| formula | symmetry | system | theory | result | experimental value |
|---|---|---|---|---|---|
| layered monoclinic germanium(IV) selenide | - | - | r²SCAN | high-frequency dielectric constant 5.71 | - |
| Sb4As3 | R-3m | - | r²SCAN+rVV10 | E_form 0.01 eV per atom | - |
| Ta3AlC4 | Pm-3m | - | r²SCAN, from the optical spectrum | intraband plasma frequency 6.49 eV | - |
| MgSb | P4/nmm | (102) facet | r²SCAN | workfunction 3.99 eV | - |
| dimagnesium silicide | Fm-3m | - | HSE06 | a-axis lattice thermal conductivity at 300 K (BTE, HSE06) 11.65 W/(m·K); HSE06-BTE κ_l ∥ b at 300 K 11.65 W/(m·K); lattice thermal cond. κ_latt ∥ c (T = 300 K, HSE06, Boltzmann eq.) 11.65 W/(m·K); phonon mean free path at 50% cumulative lattice thermal conductivity at 300 K (BTE, HSE06) 26.5 nm; mean lattice contribution to the thermal conductivity at 300 K with all elements monoisotopic (Boltzmann equation, HSE06) 12.50 W/(m·K); four-phonon scattering rate normalized to the total rate for heat-carrying phonons at 300 K (BTE at the HSE06 level) 8.0 % | thermal conductivity = 7.9 W/(m K) (298 K, lattice part) |
| Ti4CN3 | R-3m | - | r²SCAN | mean atomic volume 9.6 Å³ per atom | - |
| In2V2O7 | C2/m | - | HSE06, on the structure from r²SCAN+U, of the electrons alone, at long wavelengths | n 2.824; double refraction 1.283 | - |
| HfRu6P4 | P-6m2 | - | r²SCAN | net magnetic moment μ 0.00 μB/atom | - |